First-principles data

* trigonal NaLiHfBr6 in No. 163: r2SCAN+rVV10 avg. Bader charge (Na) 0.88 e, avg. Bader charge (Li) 0.91 e, avg. Bader charge (Hf) 2.34 e, avg. Bader charge (Br) -0.69 e
* C38H30Ge2O2Pt in P-1: r2SCAN+rVV10 avg. Bader charge (Pt) -0.03 e, avg. Bader charge (Ge) 1.29 e, avg. Bader charge (H) 0.05 e, avg. Bader charge (C) -0.04 e, avg. Bader charge (O) -1.16 e
* Ti<sub>2</sub>ZnSb<sub>3</sub> in P-4m2: r²SCAN avg. Bader charge (Ti) 1.26 e, avg. Bader charge (Zn) -0.11 e, avg. Bader charge (Sb) -0.81 e
* I<sub>2</sub>BrCl in Cmc2<sub>1</sub>: r2SCAN+rVV10 avg. Bader charge (I) 0.35 e, avg. Bader charge (Br) -0.30 e, avg. Bader charge (Cl) -0.41 e
* TiRuSn in Pnma: r²SCAN avg. Bader charge (Ti) 1.22 e, avg. Bader charge (Ru) -1.18 e, avg. Bader charge (Sn) -0.04 e
* β-Sr<sub>2</sub>SiO<sub>4</sub>: r²SCAN avg. Bader charge (Sr) 1.63 e, avg. Bader charge (Si) 3.29 e, avg. Bader charge (O) -1.64 e
* Na2ZrSe2S in C2/m: r²SCAN avg. Bader charge (Na) 0.86 e, avg. Bader charge (Zr) 2.15 e, avg. Bader charge (Se) -1.27 e, avg. Bader charge (S) -1.33 e
* YCo<sub>2</sub>Al<sub>5</sub> in Immm: r²SCAN avg. Bader charge (Y) 1.69 e, avg. Bader charge (Co) -4.06 e, avg. Bader charge (Al) 1.29 e
* PdCu3Au3 in R-3: r²SCAN avg. Bader charge (Pd) -0.13 e, avg. Bader charge (Cu) 0.28 e, avg. Bader charge (Au) -0.24 e
* Pd<sub>3</sub>Au<sub>2</sub>Sn<sub>8</sub> in Cmmm: r²SCAN avg. Bader charge (Pd) -0.63 e, avg. Bader charge (Au) -0.85 e, avg. Bader charge (Sn) 0.45 e
* CsH<sub>3</sub>P<sub>2</sub>O<sub>7</sub>·H<sub>2</sub>O in P-1: r²SCAN avg. Bader charge (Cs) 0.93 e, avg. Bader charge (H) 0.65 e, avg. Bader charge (P) 3.87 e, avg. Bader charge (O) -1.49 e
* RbTlNiCl<sub>6</sub> in P312: r2SCAN+U+rVV10 avg. Bader charge (Rb) 0.89 e, avg. Bader charge (Tl) 1.40 e, avg. Bader charge (Ni) 1.19 e, avg. Bader charge (Cl) -0.58 e